Formula & System & Theory & Remark & Result \\
\hline
gas-phase reaction PH2(NHtBu) → PH2(NH2) + Me2C=CH2 & - & ωB97M(2)//PBE0-D3(BJ) & not checked against measurements & reaction enthalpy at 298 K 74.4 kJ/mol \\
gas-phase reaction SiH3(NHtBu) → SiH2 + tBuNH2 & - & ωB97M-V//PBE0-D3(BJ) & not checked against measurements & reaction enthalpy at 298 K 267.8 kJ/mol; Gibbs energy change on reaction at 298 K and 1 bar 222 kJ/mol; Gibbs energy change on reaction at 500 K and 1 bar 190 kJ/mol; Gibbs energy change on reaction at 700 K and 1 bar 159 kJ/mol \\
TaI₅ + SiH₂Cl₂ → TaClI₄ + SiH₂ClI (gas-phase ligand exchange) & - & r2SCAN-D4//ωB97X-D3(BJ) & not checked against measurements & enthalpy of reaction at 298 K -3.0 kJ/mol \\
gas-phase reaction SiH3(SiCl3) → SiH2 + SiHCl3 & - & PBE0-D3(BJ) & - & reaction enthalpy at 298 K 249.3 kJ/mol; reaction entropy at 298 K and 1 bar 149 J/(mol K) \\
gas-phase reaction Se(NMe2)2 → SeH(NMe2) + MeN=CH2 & - & r2SCAN-D4//PBE0-D3(BJ) & not checked against measurements & reaction enthalpy at 298 K 58.2 kJ/mol \\
gas-phase reaction PH3 → PH2 + H & - & r2SCAN+rVV10//PBE0-D3(BJ) & - & reaction enthalpy at 298 K 331.8 kJ/mol \\
the gas-phase reaction SiH3N(C(CH3)(NCH3))(CH3) → SiH3N(C(CH3)(N))(CH3) + CH3 & - & r2SCAN+rVV10//PBE0-D3(BJ) & not checked against measurements & reaction enthalpy at 298 K 299.9 kJ/mol \\
gas-phase reaction cyclo[C(CH3)CH2CH2CH2CH2CH] → cyclo[C(CH3)CHCH2CH2CHCH] + H2 & - & r2SCAN+rVV10//PBE0-D3(BJ) & not checked against measurements & reaction enthalpy at 298 K 116.6 kJ/mol \\
gas-phase reaction CH3C(CH3)C(CH3)CH3 → dmbd + H2 & dmbd: 2,3-dimethylbutadiene & ωB97M-V//PBE0-D3(BJ) in PySCF & not checked against measurements & reaction enthalpy at 298 K 117.2 kJ/mol \\
gas-phase reaction SiCl3N(C(CH3)(NCH(CH3)2))(CH(CH3)2) → SiCl3N(C(CH3)(NCH(CH3)2))(CHCH3) + CH3 & - & CCSD(T)//PBE0-D3(BJ) & not checked against measurements & reaction enthalpy at 298 K 324.7 kJ/mol \\
gas-phase reaction ZnCl(O2CH) → ZnHCl + CO2 & - & CCSD(T)//PBE0-D3(BJ) & not checked against measurements & reaction enthalpy at 298 K 63.1 kJ/mol \\
gas-phase reaction Al(iPr-amd)(C2H5)2 → Al(iPr-amd) + CH3CH2CH2CH3 & iPr-amd: N,N'-diisopropylacetamidinate & ωB97M(2)//PBE0-D3(BJ) & not checked against measurements & reaction enthalpy at 298 K 151.8 kJ/mol \\
gas-phase reaction SnH3(OiPr) → SnH2 + iPrOH & - & r2SCAN-D4//PBE0-D3(BJ) & not checked against measurements & reaction enthalpy at 298 K 104.0 kJ/mol \\
gas-phase reaction cyclo[CH(SiI3)CHCHCHCH] → cyclo[CH(SiI2)CHCHCHCH] + I & - & ωB97M(2)//PBE0-D3(BJ) & not checked against measurements & reaction enthalpy at 298 K 298.0 kJ/mol \\
gas-phase reaction CH3C(NH)NH2 → NH2CNH + CH3 & - & ωB97M(2)//PBE0-D3(BJ) & not checked against measurements & reaction enthalpy at 298 K 384.3 kJ/mol \\
gas-phase reaction CH3CH(CH3)NC(CH3)NC(CH3)CH3 → CH3CHNC(CH3)NC(CH3)CH3 + CH3 & - & ωB97M-V//PBE0-D3(BJ) & not checked against measurements & reaction enthalpy at 298 K 313.5 kJ/mol \\